Within r2SCAN meta-GGA, Au4 Mn1 Zn3 (space group P4/mmm) is found to have a saturation magnetization of 0.40 T and a spin polarisation at the Fermi level of -17 %.
Within r2SCAN meta-GGA, Fe3 Ni12 Ti1 (space group P4/mmm) is found to have a saturation magnetization of 1.08 T and a spin polarisation at the Fermi level of -61 %.
Within r2SCAN+U, Ba1 Cr1 Cs1 O4 (space group P2_1/m) is found to have a saturation magnetization of 0.079 T.
Ni3 Pt1 (space group P6_3/mmc) was studied in r2SCAN meta-GGA, where its saturation magnetization equals 0.69 T and its spin polarisation at the Fermi level equals -69 %. As measured, Ni0.75Pt0.25 (alloy) has a saturation moment per atom of 0.44 μB.